Simulation summary

the reaction Mo(PhEt)2(g) + 32/3 O3(g) → Mo(s) + 16 CO2(g) + 10 H2(g) (PhEt: ethylbenzene) was studied in ωB97M(2) with measured sublimation enthalpies (remark: the same calculation in ωB97M-V missed its lab check), where its reaction enthalpy ΔH at T = 298 K equals -85.48 eV.
the reaction Ru(chd)(CO)3(g) + 3/2 O2(g) → Ru(s) + C6H6(g) + 3 CO2(g) + H2(g) (chd: 1,3-cyclohexadiene) was studied in CCSD(T) with measured sublimation enthalpies, where its reaction enthalpy ΔH at T = 298 K equals -7.14 eV.
Within CCSD(T) with measured sublimation enthalpies, the reaction Ir(EtCp)(CO)2(g) + 1/4 O2(g) → Ir(s) + cyclo[C(CHCH3)CHCHCHCH](g) + 2 CO(g) + 1/2 H2O(g) is found to have a reaction enthalpy ΔH at T = 298 K of 0.82 eV.